DFT results

[RPBE on rescaled r2SCAN geometries] hexagonal MoP (space group P-6m2, No. 187), isolated [0001] nanowire with a diameter of 2.05 nm, made, 73 atoms per repeat, as Mo37P36 (remark: this method missed its lab check on elements' work functions): work function = 4.24 eV
[RPBE on rescaled r2SCAN geometries] Ta2Si (space group I4/mcm), free-standing 1.76 nm thick (101) film, 27 atomic layers, both faces Ta-terminated and cut 0.34 Å above the next Si layer (remark: this method missed its lab check on elements' work functions): work function = 3.86 eV